Hf3ZrO8 [P2/m], neutral O vacancy (site 4 of 4), 24-atom cell, from the pure elements / r2SCAN (remark: doubtful: it includes the strain energy of another functional's geometry) / formation energy E<sub>f</sub> 7.54 eV
ScSi<sub>2</sub>NbTe<sub>8</sub> [#8], neutral V<sub>Si</sub> (next to 1 Sc and 3 Te), 36-atom cell, from the pure elements / PBEsol / formation energy E<sub>f</sub> 0.65 eV
Sc<sub>2</sub>InN<sub>3</sub> [#164], neutral V<sub>N</sub> (site 2 of 4), 36-atom cell, from the pure elements / r2SCAN (remark: doubtful: it includes the strain energy of another functional's geometry) / formation energy E<sub>f</sub> 2.06 eV
GeSi<sub>2</sub>N<sub>4</sub> [#74], neutral H<sub>i</sub>, 28-atom cell, from the pure elements / PBEsol / formation energy E<sub>f</sub> 2.50 eV
Pd<sub>3</sub>Li<sub>3</sub>Al<sub>2</sub> [#25], neutral Li<sub>Al</sub> (site 2 of 2), 32-atom cell, from the pure elements / PBE / formation energy E<sub>f</sub> 0.46 eV
Mo6PtAl [Pm-3], neutral C interstitial, 32-atom cell, from the pure elements / PET-OMAD-S (machine-learned potential) / formation energy E<sub>f</sub> 2.55 eV
TiCoSi [P31m], neutral Si vacancy (next to 3 Co and 6 Ti), 27-atom cell, from the pure elements / PET-OMat-S (machine-learned potential) / formation energy E<sub>f</sub> 3.32 eV
SrCd<sub>2</sub>PSb [#156], neutral V<sub>P</sub>, 30-atom cell, from the pure elements / PET-OMat-S (machine-learned potential) / formation energy E<sub>f</sub> 1.67 eV
Mg<sub>3</sub>Sb<sub>2</sub>P<sub>4</sub> [#215], neutral V<sub>Sb</sub> (site 2 of 2), 36-atom cell, from the pure elements / PBEsol / formation energy E<sub>f</sub> 0.30 eV
α-silicon nitride, neutral V<sub>N</sub> (site 1 of 4), 28-atom cell, N-rich / PBEsol (remark: doubtful) / formation energy E<sub>f</sub> 5.67 eV
Ti<sub>4</sub>NbN<sub>5</sub> [#12], neutral B<sub>i</sub>, 30-atom cell, from the pure elements / PET-MAD-S 1.6 (machine-learned potential) / formation energy E<sub>f</sub> 4.82 eV
Sb4SeTe5, neutral Se-on-Sb antisite (next to 1 Se and 5 Te) in a sheet, 20-atom cell, from the pure elements / MACE-MPA-0+D3(BJ) (machine-learned potential) / formation energy E<sub>f</sub> 0.88 eV
ordered CuIn<sub>0.5</sub>Ga<sub>0.5</sub>Te<sub>2</sub> [#82], neutral In<sub>i</sub>, 32-atom cell, from the pure elements / PBE+D3(BJ) (remark: doubtful: it includes the strain energy of another functional's geometry) / formation energy E<sub>f</sub> 1.76 eV
KNa<sub>2</sub>AuO<sub>2</sub> [#58], neutral V<sub>O</sub>, 24-atom cell, from the pure elements / PW91 / formation energy E<sub>f</sub> 3.41 eV
ordered Pt<sub>2</sub>Ge<sub>0.5</sub>Si<sub>0.5</sub> [#12], neutral Ge<sub>Si</sub>, 24-atom cell, from the pure elements / r2SCAN (remark: doubtful: it includes the strain energy of another functional's geometry) / formation energy E<sub>f</sub> 1.08 eV
TaSnS<sub>2</sub> [#194], neutral V<sub>Ta</sub>, 32-atom cell, from the pure elements / r2SCAN (remark: doubtful: it includes the strain energy of another functional's geometry) / formation energy E<sub>f</sub> 4.58 eV
diamond cubic silicon [#227], neutral V<sub>Si</sub>, 32-atom cell, from the pure elements / PBE / formation energy E<sub>f</sub> 3.75 eV; vs measured: Si (Fd-3m): vacancy formation energy = 4 eV (high-purity bulk, annealed in hydrogen)
ordered Zr<sub>0.5</sub>Ti<sub>0.5</sub>Si<sub>2</sub> [#38], neutral V<sub>Si</sub> (site 4 of 4), 54-atom cell, from the pure elements / r2SCAN (remark: doubtful: it includes the strain energy of another functional's geometry) / formation energy E<sub>f</sub> 1.35 eV
B<sub>2</sub>NP [#156], neutral V<sub>N</sub>, 36-atom cell, from the pure elements / PBEsol / formation energy E<sub>f</sub> 2.06 eV
Ba<sub>2</sub>CuScO<sub>4</sub> [#123], neutral V<sub>Cu</sub>, 32-atom cell, from the pure elements / PBE (remark: doubtful: it includes the strain energy of another functional's geometry) / formation energy E<sub>f</sub> 1.98 eV
Cs<sub>2</sub>SnBrClI<sub>4</sub> [#107], neutral Cl<sub>i</sub>, 36-atom cell, from the pure elements / PBEsol / formation energy E<sub>f</sub> 0.57 eV
HfSTe, neutral V<sub>Te</sub> in a sheet, under +2.4% of biaxial strain in its plane, 36-atom cell, from the pure elements / PBE (remark: doubtful: it includes the strain energy of another functional's geometry) / formation energy E<sub>f</sub> 2.12 eV
Mg3Sb2 [P-3m1], neutral Mg vacancy (7-fold site), 30-atom cell, Mg-rich / SevenNet-0 (machine-learned potential) / formation energy E<sub>f</sub> 0.80 eV
ordered In<sub>0.5</sub>Al<sub>0.5</sub>Sb [#160], neutral V<sub>Al</sub>, 28-atom cell, from the pure elements / PBEsol (remark: doubtful) / formation energy E<sub>f</sub> 2.39 eV